Simulation summary

Task: estimate the r2SCAN+rVV10 result for boron nitride in P-6m2 (at 600 K).
Answer: force from third-order IFCs as % of that from second-order IFCs at classical thermal displacements 13, percentage contribution of four-phonon processes to the scattering of heat-carrying phonons 15 and percentage contribution of tunneling to thermal conductivity 0.00

Q: What does r2SCAN + spin-orbit coupling give for electrons in CaBiCuS3 in P21/m (remark: The undoped crystal's own electrons and holes change the coefficient by 10 μV/K or more up to 10¹⁸ per cm³ at 600 K and up to 10¹⁹ at 900 K, and the second set's often at heavier doping and lower temperature too. Those values hang on the gap, and on giving electrons and holes the same relaxation time. r2SCAN usually makes a gap too narrow. HSE06 gives these bands a gap of 1.22 eV)?
A: The thermoelectric power at 900 K and a carrier density of 1e+18 cm⁻³ is -96 μV/K, the thermoelectric power at 900 K and a carrier density of 1e+19 cm⁻³ is -219 μV/K, the thermoelectric power at 900 K and a carrier density of 1e+20 cm⁻³ is -243 μV/K and the thermoelectric power at 900 K and a carrier density of 1e+21 cm⁻³ is -84 μV/K.

Task: estimate the HSE06 + spin-orbit coupling result for mobile holes (h⁺) in cuprous sulfate in Fddd.
Answer: maximum PF/τ at 300 K 19 ×10¹⁰ W/(m K² s), maximum PF/τ at 600 K 32 ×10¹⁰ W/(m K² s) and maximum PF/τ at 900 K 37 ×10¹⁰ W/(m K² s)

Task: estimate the DFT (r2SCAN) result for ZnScInS4 in Imma.
Answer: energy above the convex hull 20 meV/atom, E_coh 4.14 eV per atom and volumetric mass density 3.97 g/cm³